When 4H-ZnS ([0001] axis strained uniaxially by +2%) is calculated with HSE06@PBE, the computed minimum direct band gap is 3.304 eV. As measured, unstrained ZnS (4H, P63mc) has a band gap of 3.85 eV.

When TiZr2S4Se2 (P3m1, trigonal) ([11-20] axis strained uniaxially by +1%) is calculated with N12-SX, the computed minimum direct band gap is 0.751 eV.

When AgH (P63mc, hexagonal) is calculated with DFT (PBEsol), the computed minimum direct band gap is 1.950 eV.

We ran DD-RSH-CAM on C3H20N4O10 (Fmm2, orthorhombic) (3 GPa) and found that its computed minimum direct band gap is 10.16 eV.

When WS2 (P-6m2, hexagonal) (-0.75% equibiaxial strain in (0001)) is calculated with LC-ωPBE, the computed minimum direct band gap is 6.509 eV. Experiment gives unstrained WS2 (phase not stated) a smallest direct gap of 2.06 eV (77 K, A exciton transition energy, exciton binding not added).

We ran BEEF-vdW on NbRb3O4 (I-42m, tetragonal) and found that its computed minimum direct band gap is 3.182 eV.

We ran DD-r2SCANH on CsCl-type TlBr and found that its computed minimum direct band gap is 3.182 eV. Measurements on it find a smallest direct gap of 3.02 eV.

When AlScGa4Y2N8 (Amm2, orthorhombic) ([001] axis strained uniaxially by -1%) is calculated with HLE16, the computed minimum direct band gap is 2.761 eV.

We ran rev-vdW-DF2 on NbOBr2 (C2) and found that its computed minimum direct band gap is 0.884 eV.

We ran hybrid DFT (HSE06) on SiGe (P-4m2) and found that its computed minimum direct band gap is 1.102 eV.

We ran HSE06+D3 on Sc6S2Se2Te5 (C2/m, monoclinic) (0.5 GPa) and found that its computed minimum direct band gap is 1.413 eV.

We ran hybrid DFT (HSE06) on AlZnNSe (R3m, rhombohedral) and found that its computed minimum direct band gap is 0.343 eV and its orientationally averaged effective hole mass (harmonic average) is 0.256 m_e.

We ran hybrid DFT (HSE06) on ZnCdO2 (P3m1, trigonal) and found that its computed minimum direct band gap is 1.290 eV.

When Mg10SeSTe8 (C222, orthorhombic) is calculated with GAM, the computed minimum direct band gap is 2.338 eV.

When YRhH6 (R-3m) (-1% uniaxial strain along [0001]) is calculated with hybrid DFT (HSE06), the computed minimum direct band gap is 3.023 eV, the ΔE vs. the undeformed cell is 0.359 meV/atom and the applied uniaxial stress (σ > 0 for tension) is -1.183 GPa.

When bromoform (CHBr3) (P63) (at 1.5 GPa) is calculated with optB88-vdW, the computed minimum direct band gap is 3.659 eV.